DFT results

At the PBE+D3(BJ) level, Zr_Nb in SbNbS4 in P3m1, No. 156 (1/4 substitution) shows a ΔE_sub of -1.70 eV.

At the DFT (PBEsol) level, the (110) facet of GeSi3 in Pmn21, No. 31 (10.4-Å-thick slab passivated with hydrogen) shows a surface energy γ relative to the bulk crystal and gas-phase H2 of 0.283 J/m^2.

According to r2SCAN0, ScAl2InO6 in R3 (remark: doubtful: it includes the strain energy of another functional's geometry) has a formation energy referenced to the R3 phases of ScIn3O6 and ScAl3O6 of 11.15 meV per atom.

According to DFT (PBEsol), the (11-20) surface of AgAl in R-3m (5.8 Å film) has a WF of 4.03 eV.